Calculated properties

compound  symmetry  case  functional  remark  result  experiment
Ti2Cs2O5  C2/m  -  DFT (r2SCAN)  -  frequency of the highest optical mode at q = 0 neglecting LO–TO splitting 884 cm⁻¹; frequency of the most intense Raman mode in the 120–400 cm⁻¹ range 269 cm⁻¹; Raman scattering efficiency of the strongest peak in the 120–400 cm⁻¹ range 194.3 10⁻⁹ per cm and steradian; combined scattering efficiency of all Raman peaks from 120 to 400 cm⁻¹ (longitudinal optical phonons omitted) 458.4 10⁻⁹ per cm and steradian; fraction of the full spectrum's integrated Raman intensity due to the strongest line from 120 to 400 cm⁻¹ 20 %  -
Na2Sr2Hg  I4/mmm  -  DFT (r2SCAN)  -  transparency bandwidth above the lowest plasmon energy 0.00 eV; photon-energy span of the hyperbolic band 0.00 eV; C*ab 10; L* colour parameter 89; colour coordinate a* 1; colour coordinate b* 10  -
PbZr3  Cmcm  -  DFT-PBEsol  -  density 9.03 g/cm^3; DOS at the Fermi level 0.73 per eV per atom  -
AgCa2NaAs2  Pmc21  -  hybrid DFT (HSE06)  -  computed lowest direct bandgap 1.03 eV; density 4.36 g/cm^3  -
rock-salt NbC  -  -  DFT-PBEsol  -  ρ(300 K) for 8 nm × 8 nm wire 22.7 micro-ohm cm  -
Ga2O3  Pbcn  -  DFT (r2SCAN)  -  density 6.63 g/cm^3; energy relative to competing phases 77 meV per atom; cohesion energy 4.85 eV per atom  Ga2O3 (C2/m): cohesive energy 4.94 eV per atom (heats of formation); Ga2O3 (α (corundum type), R-3c): density 6.4762 g/cm³ (297 K, X-ray density)
TaNa7As4  P-43m  -  r²SCAN+rVV10  -  lowest optical phonon frequency at Γ 47 cm⁻¹; maximum phonon frequency ω_max 270 cm⁻¹  -
PbCO3  R3m  -  hybrid DFT (HSE06)  -  computed energy gap 4.8 eV  PbCO3 (Pnma): band gap 4.4 eV
In2Cs3Br9  P63/mmc  -  hybrid DFT (HSE06)  -  computed lowest direct bandgap 3.43 eV  -
NbAs  Fm-3m  no spin  DFT (r2SCAN)  -  formation energy -0.3 eV per atom  -
gamma-CuCl  -  -  r²SCAN+rVV10  or more  interband spacing to the next-higher band at the electron band edge 5.00 eV; smallest splitting between the lowest and next conduction bands near the conduction band minimum 5.00 eV  -
LaLuO3  R3c  temperature: 300  Boltzmann equation in PET-MAD, on a structure that the potential relaxed and DFT didn't  -  average κL at room temperature (MLIP, BTE) 6.62 W m-1 K-1; lattice contribution to the thermal conductivity at room temperature, maximum over all directions (Boltzmann transport, machine-learnt potential) 7.02 W m-1 K-1; lattice contribution to the thermal conductivity at room temperature, minimized over direction (Boltzmann equation, ML interatomic potential) 5.80 W m-1 K-1; lattice thermal conductivity anisotropy ratio κ_max/κ_min at room temperature (BTE, machine-learned potential) 1.21; mean lattice contribution to the thermal conductivity at room temperature with all elements monoisotopic (Boltzmann equation, machine-learnt potential) 6.62 W m-1 K-1; MLIP-predicted mean relative line width of the phonon modes at room temperature from the Peierls-Boltzmann equation 2.7 %  -
Ni4Bi13I6  Immm  -  r²SCAN+rVV10  -  mean atomic volume 32 A^3/atom  -
B2 RhY  -  at: M  r²SCAN, harmonic  -  lowest zone-center optical phonon frequency from r2SCAN (imaginary modes shown as negative) 144 cm⁻¹; max. phonon frequency at q = 0 (r2SCAN, without NAC) 144 cm⁻¹; lowest r2SCAN vibrational frequency among modes that double the unit cell (negative for an imaginary mode) 87 cm⁻¹; wavenumber of the largest imaginary mode at the r²SCAN level (written as negative, 0 if absent) 0 cm⁻¹; r²SCAN maximum phonon frequency ω_max 214 cm⁻¹; ⟨ωph⟩ (r2SCAN) 128 cm⁻¹  -
YPt5  F-43m  -  DFT (r2SCAN)  -  mean atomic volume 17 A^3/atom  -
KBaAs  F-43m  -  r²SCAN+rVV10 with independent particles and HSE06's gap, where absorption reaches 1 per μm  by direct transitions alone, 0.45 eV above the indirect gap  absorption onset (α = 1 μm⁻¹) 2.03 eV  -
YSbTe  P4/nmm  -  DFT (r2SCAN)  -  density 6.61 g/cm^3; energy relative to competing phases -36 meV per atom; cohesion energy 4.27 eV per atom; DOS at the Fermi level 0.16 per eV per atom  -
Bi3AuCs4  P21  -  r²SCAN+rVV10  -  density 5.94 g/cm^3; energy relative to competing phases 34 meV per atom; cohesion energy 2.33 eV per atom  -
AlOsNaH6  F-43m  -  r²SCAN+rVV10  -  mean atomic volume 9 A^3/atom  -
YSbTe4  P4/nmm  -  DFT (LDA)  -  mean atomic volume 28 A^3/atom  -
Be2Os  P63/mmc  -  DFT (r2SCAN)  -  formation energy -0.3 eV per atom  -
Mo2LiTe4F  P63/mmc  -  an independent-particle absorption spectrum (r²SCAN+rVV10, shifted to HSE06's gap)  -  theoretical maximum solar cell efficiency for a film 50 nm thick 22.9 %; birefringence Δn at 589 nm 1.663; real part of the complex refractive index at 589 nm 4.46; computed absorption onset relative to the band gap 0.11 eV  -
In3Sn  Pm-3m  -  DFT (r2SCAN)  -  mean atomic volume 27 A^3/atom  -
Li2CuSn2  P-3m1  -  DFT (r2SCAN)  -  magnetization M 0.0 μ_B/atom  -
CuV4AsN2  P-6m2  -  DFT-PBE  -  computed energy gap 0.0 eV  -
HfNCl  Pmmn  -  PBE+D3  -  mean atomic volume 19 A^3/atom  -
Ra2LuBiO6  Fm-3m  -  hybrid DFT (HSE06)  -  computed lowest direct bandgap 3.37 eV; density 9.74 g/cm^3; energy relative to competing phases -106 meV per atom  -
PbGeS2  P21/m  -  rev-vdW-DF2  -  magnetization M 0.0 μ_B/atom  -
HfLi2Cl6  C2/m  -  r²SCAN+rVV10  -  frequency of the lowest-lying optical mode 88 cm⁻¹; maximum phonon frequency ω_max at Γ (with NAC) 375 cm⁻¹; total width Δω of the hyperbolic spectral ranges 137 cm⁻¹; lowest polar transverse optical phonon frequency ωTO 115 cm⁻¹  -
TlInS2-II  R-3m  -  r²SCAN+rVV10  -  conduction-band density of states effective mass 0.58 m_e; electron effective mass in the lightest direction 0.19 m_e; electron effective mass in the heaviest direction 0.32 m_e; interband spacing to the next-higher band at the electron band edge 1.60 eV; m*_DOS,h 1.00 m_e; smallest principal effective mass of holes 0.14 m_e  -
TaO2I  Cmcm  no spin  r²SCAN+rVV10  -  formation energy -2.3 eV per atom  -
Hf2PtN2Br4  C2/m  -  r²SCAN+rVV10  -  mean atomic volume 23 A^3/atom  -